Calculated properties

When the reaction MoO2Cl2 → MoO2Cl* + Cl* at a full inhibitor layer of aniline (bound by aniline → aniline*; 0.9 per nm²) on non-crystalline Al2O3 with an areal fluorine density of 7.2 atoms nm⁻² (slab cell with a surface area of 1.11 nm²) is calculated with rev-vdW-DF2//r2SCAN+rVV10 (remark: not checked against measurements; from a constrained structure, not a true saddle; one patch of a glass that a learned potential made; the constraint may raise the top; the slab has a lower form), the E_TS − E(separated reactants) is -0.16 eV and the activation barrier from the adsorbed state is 0.59 eV.
We ran rev-vdW-DF2//r2SCAN+rVV10 on the reaction HfCl4 → HfCl3* + Cl* at a full inhibitor layer of acetylacetone (enol) (bound by Hacac → C5H7O2* + ½ H2; 2.7 per nm²), less one molecule per cell, on clean W(110) surface (slab cell with a surface area of 1.48 nm²) (remark: not checked against measurements) and found that its E_TS − E(separated reactants) is -2.47 eV, its activation barrier from the adsorbed state is 0.10 eV, its E_TS(inhibited) − E_TS(uninhibited), each at its best site is 0.15 eV and its reaction energy to the adsorbed products, relative to the separated reactants is -2.53 eV.
We ran ωB97M-V//r2SCAN+rVV10 on the reaction O-[C3H9Si]* + Hf(NMe2)4 → O-Hf(NMe2)3* + [C3H9Si]NMe2 (Hf(NMe2)4 = tetrakis(dimethylamido)hafnium) at a full inhibitor layer of (dimethylamino)trimethylsilane (bound by SiMe3(NMe2) + H* → SiC3H9* + C2H7N; 3.0 per nm²) on hydroxylated m-ZrO2(-111) with 4.5 bridging OH/nm² (slab cell with a surface area of 1.33 nm²) (remark: not checked against measurements; from a constrained structure, not a true saddle) and found that its E_TS − E(separated reactants) is 3.27 eV and its activation barrier from the adsorbed state is 4.06 eV.
We ran rev-vdW-DF2//r2SCAN+rVV10 on the reaction O-H* + MoO2Cl2 → O-MoO2Cl* + HCl at a full inhibitor layer of butyl(dimethylamino)dimethylsilane (bound by SiMe2(nBu)(NMe2) + H* → SiC6H15* + C2H7N; 2.1 per nm²) on amorphous SiO2 surface bearing 4.1 OH groups per nm² (slab cell with a surface area of 1.45 nm²) (remark: not checked against measurements; one patch of a glass that a learned potential made; the slab has a lower form) and found that its E_TS − E(separated reactants) is 0.56 eV, its activation barrier from the adsorbed state is 1.02 eV, its reaction energy to the adsorbed products, relative to the separated reactants is 0.25 eV and its overall reaction energy, separated reactants to separated products is 0.14 eV.
When the reaction MoO2Cl2 → MoO2Cl* + Cl* at a full inhibitor layer of aniline (bound by aniline → C6H6N* + ½ H2; 2.6 per nm²), less one molecule per cell, on clean Mo(110) surface (slab cell with a surface area of 1.54 nm²) is calculated with r2SCAN+rVV10 (remark: not checked against measurements), the E_TS − E(separated reactants) is -5.55 eV, the activation barrier from the adsorbed state is 0.11 eV and the reaction energy to the adsorbed products, relative to the separated reactants is -5.62 eV.
When the reaction Ru(EtCp)2 → C14H17Ru* + H* (by C-H scission; Ru(EtCp)2 = bis(ethylcyclopentadienyl)ruthenium) at a full inhibitor layer of pyridine (bound by pyridine → pyridine*; 2.5 per nm²) on clean Ru(0001) surface (slab cell with a surface area of 1.57 nm²) is calculated with optB88-vdW//r2SCAN+rVV10 (remark: not checked against measurements; other bonds change too; the inhibitors move aside, over an unknown barrier), the E_TS − E(separated reactants) is 0.36 eV, the activation barrier from the adsorbed state is 1.43 eV, the E_TS(inhibited) − E_TS(uninhibited), each at its best site is 2.04 eV and the reaction energy to the adsorbed products, relative to the separated reactants is -0.32 eV.
When the reaction HfCl4 → HfCl3* + Cl* at a full inhibitor layer of pyrrole (bound by pyrrole → C4H4N* + ½ H2; 4.0 per nm²) on clean Cu(111) surface (slab cell with a surface area of 1.48 nm²) is calculated with optB88-vdW//r2SCAN+rVV10 (remark: not checked against measurements; an unconfirmed saddle; the inhibitors move aside, over an unknown barrier), the E_TS − E(separated reactants) is -0.78 eV, the activation barrier from the adsorbed state is 0.35 eV and the E_TS(inhibited) − E_TS(uninhibited), each at its best site is -0.07 eV.
When the reaction N-H* + HfCl4 → N-HfCl3* + HCl at a full inhibitor layer of benzotriazole (bound by benzotriazole + NH2* → C6H4N3* + NH3; 3.4 per nm²), less one molecule per cell, on a-Si3N4 with 4.3 NH2/nm² and 4.3 NH/nm² (slab cell with a surface area of 1.16 nm²) is calculated with ωB97M-V//r2SCAN+rVV10 (remark: not checked against measurements; from a constrained structure, not a true saddle; its edge-sharing tetrahedra may be unusually reactive; one patch of a glass that a learned potential made; the slab has a lower form), the E_TS − E(separated reactants) is -0.27 eV, the activation barrier from the adsorbed state is 1.31 eV and the E_TS(inhibited) − E_TS(uninhibited), each at its best site is 1.06 eV.
We ran PBE0-D3(BJ) on r2SCAN+rVV10 geometries on the reaction Si-N + H2O → Si-OH + H-N of one molecule with one Si-N bond in Si-rich hydrogenated amorphous silicon nitride (a-SiN:H, 13 at.% H, Si52N56H16 supercell) (scission of a representative 1.71 Å bond, with 4 N around the attacked silicon and 3 Si around the leaving nitrogen, whose other bonds lie 105° and 117° from it) (remark: barely checked against measurements; the glass is a bond-switching model; probably about 0.2 eV too low, to judge by coupled cluster on molecules; the attacked bond doesn't fully break) and found that its TS energy (relative to the isolated molecule and bare glass) is 1.41 eV and its transition-state energy above the molecule's lowest state beside the bond is 1.89 eV.
We ran r2SCAN+rVV10 on the reaction HfCl4 → HfCl3* + Cl* at a full inhibitor layer of 3-hexyne (bound by hexyne → C6H9* + ½ H2; 3.4 per nm²), less one molecule per cell, on clean Co(0001) surface (slab cell with a surface area of 1.47 nm²) (remark: not checked against measurements; the top may be a constrained point on the way into the layer) and found that its E_TS − E(separated reactants) is -0.62 eV and its E_TS(inhibited) − E_TS(uninhibited), each at its best site is 1.45 eV.
When the reaction HfCl4 → HfCl3* + Cl* at a full inhibitor layer of butylamine (bound by BuNH2 + OH* → C4H10N* + H2O; 4.2 per nm²), less one molecule per cell, on amorphous HfO2 surface bearing 6.7 OH groups per nm² (slab cell with a surface area of 1.19 nm²) is calculated with optB88-vdW//r2SCAN+rVV10 (remark: not checked against measurements; an unconfirmed saddle; one patch of a glass that a learned potential made), the E_TS − E(separated reactants) is -1.74 eV, the activation barrier from the adsorbed state is 0.22 eV and the E_TS(inhibited) − E_TS(uninhibited), each at its best site is 0.27 eV.
We ran optB88-vdW//r2SCAN+rVV10 on the reaction O-H* + Ru(EtCp)2 → O-Ru(EtCp)* + EtCpH (Ru(EtCp)2 = bis(ethylcyclopentadienyl)ruthenium) at a full inhibitor layer of (dimethylamino)trimethylsilane (bound by SiMe3(NMe2) + H* → SiC3H9* + C2H7N; 3.4 per nm²), less one molecule per cell, on amorphous TiO2 surface bearing 4.1 OH groups per nm² (slab cell with a surface area of 1.46 nm²) (remark: not checked against measurements; one patch of a glass that a learned potential made) and found that its E_TS − E(separated reactants) is 0.73 eV, its activation barrier from the adsorbed state is 1.95 eV, its E_TS(inhibited) − E_TS(uninhibited), each at its best site is 0.71 eV, its reaction energy to the adsorbed products, relative to the separated reactants is -0.30 eV and its overall reaction energy, separated reactants to separated products is 1.19 eV.
When the reaction Si-O + HCl → Si-Cl + H-O of one molecule with one Si-O bond in SiO2 glass with six Si atoms per OH group (represented by Si36O75H6) (lowest obtained in a survey of bonds of the same type) is calculated with r2SCAN on r2SCAN+rVV10 geometries (remark: barely checked against measurements; the glass is a bond-switching model; probably about 0.2 eV too low, to judge by coupled cluster on molecules; a higher saddle may lie on the way), the TS energy (relative to the isolated molecule and bare glass) is 0.89 eV.
When the reaction [C5H4N]* + Ru(tmm)(CO)3 → [C5H4N]Ru(tmm)(CO)2* + CO (Ru(tmm)(CO)3 = tricarbonyl(trimethylenemethane)ruthenium) at a full inhibitor layer of pyridine (bound by pyridine → C5H4N* + ½ H2; 4.5 per nm²), less one molecule per cell, on bare TiN(100) (1.78 nm² cell) is calculated with optB88-vdW//r2SCAN+rVV10 (remark: not checked against measurements; from a constrained structure, not a true saddle), the E_TS − E(separated reactants) is 4.16 eV and the activation barrier from the adsorbed state is 4.76 eV.
When the reaction O-H* + AlMe2Cl → O-AlMeCl* + CH4 (first ligand exchange) on amorphous Ta2O5 with 4.7 OH groups per square nanometer (lateral cell area of 1.27 nm²) is calculated with rev-vdW-DF2//r2SCAN+rVV10 (remark: r2SCAN+rVV10 missed its lab check on barriers; one patch of a glass that a learned potential made), the saddle-point energy relative to the separated reactants is -1.44 eV and the reverse activation energy from the adsorbed products is 0.72 eV.